Computed values

formula	space group	system	method	remark	result
PbTiO2S	Amm2	-	DFT-PBE	doubtful	electron effective mass 0.80 m_e
ZnCuO2	P-4m2, no. 115	+2% (001) biaxial strain	PET-OMat-S (machine-learned potential)	-	V/N 12.0 Å³ per atom